Calculated properties

compound  symmetry  case  functional  remark  formation energy E$_f$ [eV]
Al$_2$NiPt  I-4m2, #119  neutral vacant Ni site, 36-atom supercell, referenced to the pure elements  DFT (LDA)  doubtful: it includes the strain energy of another functional's geometry  1.39
Ti4NbCN4  R3m  neutral N vacancy (site 4 of 4), 40-atom cell, from the pure elements  PET-MAD-S 1.6 (machine-learned potential)  -  2.01
Ca6Mg2N  Fm-3m  neutral N vacancy, 36-atom cell, from the pure elements  hybrid DFT (HSE06)  doubtful: it includes the strain energy of another functional's geometry  2.59
Pb$_2$MgSSe$_2$  P3m1, #156  neutral vacant Mg site, 24-atom supercell, referenced to the pure elements  DFT (r2SCAN)  -  3.78
TaZr$_3$N$_4$  R-3m, #166  neutral vacant N site (next to 6 Zr), 32-atom supercell, referenced to the pure elements  DFT (r2SCAN)  -  3.51
SnPt$_6$Nb  P4/mmm, #123  neutral Pt on the Nb site, 32-atom supercell, referenced to the pure elements  rev-vdW-DF2  doubtful: it includes the strain energy of another functional's geometry  1.99
AuCsTeSe$_2$  C2/c, #15  neutral Au on the Te site, 30-atom supercell, referenced to the pure elements  DFT (r2SCAN)  -  0.66
Al$_6$Pt$_4$Ba  P-6m2, #187  neutral vacant Al site (11-fold site), 33-atom supercell, referenced to the pure elements  DFT-PBEsol  -  2.58
Ga2AlTe3  C2/m  neutral O interstitial, 36-atom cell, from the pure elements  rVV10  -  -3.41
Cu$_6$Pd  R-3m, #166  neutral Pd on the Cu site (site 3 of 3), 28-atom supercell, Cu-rich conditions  DFT (LDA)  doubtful: it includes the strain energy of another functional's geometry  -0.50
Zn$_7$CdS$_6$Te$_2$  Cm, #8  neutral Cd interstitial, 32-atom supercell, referenced to the pure elements  DFT (r2SCAN)  -  3.14
Bi$_2$Ba$_4$O  P2$_1$/m, #11  neutral interstitial Li, 28-atom supercell, referenced to the pure elements  hybrid DFT (HSE06)  doubtful: it includes the strain energy of another functional's geometry  0.70
Al5N4P  I-4m2  neutral P vacancy, 50-atom cell, from the pure elements  hybrid DFT (HSE06)  doubtful: it includes the strain energy of another functional's geometry  -0.34
Ga$_3$FeMg$_2$  P6$_3$/mmc, #194  neutral Mg on the Ga site, 36-atom supercell, referenced to the pure elements  DFT-PBEsol  -  0.78
Y6Te3Se2  C2/m  neutral Se vacancy, 33-atom cell, from the pure elements  DFT (r2SCAN)  -  4.63
ThNa$_2$F$_6$  P321, #150  neutral vacant Na site, 27-atom supercell, referenced to the pure elements  hybrid DFT (HSE06)  doubtful: it includes the strain energy of another functional's geometry  7.92